We ran hybrid DFT (HSE06) on the (10-10) surface of Sc3PtGa2Al3 in P-62m (5.8 Å film) and found that its mean density of states in a window of roughly ±0.2 eV centred on EF is 0.949 states/eV per atom. When a (100) slab of Co4 Mn1 Ni4 (approximately 11 Å thick, indexed in the unit cell of the ordered structure) is calculated with hybrid DFT (HSE06), the mean density of states in a window of roughly ±0.2 eV centred on EF is 0.228 states/eV per atom, the spin polarisation of the electronic states near the Fermi level is -3.42 % and the largest atomic spin magnetic moment is 3.834 Bohr magnetons. We ran hybrid DFT (HSE06) on Ba1 Sc1 Sn1 in #129 and found that its mean density of states in a window of roughly ±0.2 eV centred on EF is 0.884 states/eV per atom. We ran hybrid DFT (HSE06) on a (101)-oriented surface of Ru5 Si4 Ta1 in #123 (d_slab = 5.7 Å) and found that its mean density of states in a window of roughly ±0.2 eV centred on EF is 0.352 states/eV per atom. When a (001) film of Nb2Ru (about 10 Å thick, with Al for the outermost Nb) is calculated with DFT (PBEsol), the mean density of states in a window of roughly ±0.2 eV centred on EF is 0.520 states/eV per atom. We ran r2SCAN+SOC on a (110)-oriented surface of As1 U1 in #221 (d_slab = 14.6 Å) and found that its mean density of states in a window of roughly ±0.2 eV centred on EF is 0.899 states/eV per atom, its largest atomic spin magnetic moment is 2.708 Bohr magnetons and its maximum absolute local orbital moment is 1.205 Bohr magnetons. When Al3 Rh1 Sc3 Sn2 in #189 is calculated with DFT (PBEsol) (remark: doubtful), the mean density of states in a window of roughly ±0.2 eV centred on EF is 0.304 states/eV per atom. When a (010)-oriented surface of Mo3 Ti1 in #65 (d_slab = 9.0 Å) is calculated with HSEsol (remark: doubtful), the mean density of states in a window of roughly ±0.2 eV centred on EF is 0.811 states/eV per atom. We ran hybrid DFT (HSE06) on Au2 Mg1 Sc1 in #225 and found that its mean density of states in a window of roughly ±0.2 eV centred on EF is 0.412 states/eV per atom and its avg. Fermi velocity vF is 8.974 10⁵ m/s. We ran hybrid DFT (HSE06) on a (110)-oriented surface of Ga-III (d_slab = 6.0 Å) (remark: doubtful) and found that its mean density of states in a window of roughly ±0.2 eV centred on EF is 0.433 states/eV per atom. We ran optB88-vdW on a (100)-oriented surface of Al1 Ga2 Ta1 in #139 (d_slab = 3.8 Å) (remark: doubtful) and found that its mean density of states in a window of roughly ±0.2 eV centred on EF is 0.965 states/eV per atom. We ran hybrid DFT (HSE06) on the (100) surface of BaGa2Si2 in Cmcm (8.5 Å film) and found that its mean density of states in a window of roughly ±0.2 eV centred on EF is 0.151 states/eV per atom. We ran DFT (PBEsol) on a (110)-oriented surface of Al1 Ru1 Ta1 V1 in #216 (d_slab = 8.7 Å) and found that its mean density of states in a window of roughly ±0.2 eV centred on EF is 0.784 states/eV per atom, its spin polarisation of the electronic states near the Fermi level is 31.83 % and its largest atomic spin magnetic moment is 1.803 Bohr magnetons. When the (11-20) surface of HgSnBi2 in R-3m (8.8 Å film) is calculated with DFT (PBEsol), the mean density of states in a window of roughly ±0.2 eV centred on EF is 0.620 states/eV per atom. We ran DFT (r2SCAN) on a (100)-oriented surface of Bi1 La1 Y1 in #129 (d_slab = 4.6 Å) and found that its mean density of states in a window of roughly ±0.2 eV centred on EF is 1.382 states/eV per atom. When Ta3 W5 in #123 is calculated with hybrid DFT (HSE06), the mean density of states in a window of roughly ±0.2 eV centred on EF is 0.380 states/eV per atom. We ran DFT (PBEsol) on a (100)-oriented surface of Ag1 Mo1 Zr6 in #12 (d_slab = 7.0 Å) and found that its mean density of states in a window of roughly ±0.2 eV centred on EF is 1.219 states/eV per atom. We ran DFT (PBEsol) on a (11-20)-oriented surface of Co1 Ni1 Ru2 in #166 (d_slab = 3.9 Å) and found that its mean density of states in a window of roughly ±0.2 eV centred on EF is 1.689 states/eV per atom, its spin polarisation of the electronic states near the Fermi level is 1.27 % and its largest atomic spin magnetic moment is 1.570 Bohr magnetons. When the (11-20) surface of Y3Sc2 in R-3m (6.8 Å film) is calculated with DFT (PBEsol), the mean density of states in a window of roughly ±0.2 eV centred on EF is 2.080 states/eV per atom. We ran hybrid DFT (HSE06) on a (0001) slab of Ti1 Zn3 (approximately 8 Å thick, with Cd on the outermost Zn sites) and found that its mean density of states in a window of roughly ±0.2 eV centred on EF is 0.315 states/eV per atom, its spin polarisation of the electronic states near the Fermi level is 47.02 % and its largest atomic spin magnetic moment is 1.648 Bohr magnetons. We ran DFT (PBEsol) on a (100)-oriented surface of Mg4 Sn3 in #71 (d_slab = 4.9 Å) and found that its mean density of states in a window of roughly ±0.2 eV centred on EF is 0.525 states/eV per atom. We ran DFT (r2SCAN) on the (110) surface of Ti2TaFe in P4/mmm (12.6 Å film) and found that its mean density of states in a window of roughly ±0.2 eV centred on EF is 0.737 states/eV per atom. When a (110)-oriented surface of Ca1 Sr5 Zn4 in #123 (d_slab = 8.2 Å) is calculated with DFT (PBEsol), the mean density of states in a window of roughly ±0.2 eV centred on EF is 0.971 states/eV per atom. When the (010) surface of Ca2AuGa in Amm2 (8.2 Å film) is calculated with DFT (PBEsol), the mean density of states in a window of roughly ±0.2 eV centred on EF is 0.887 states/eV per atom.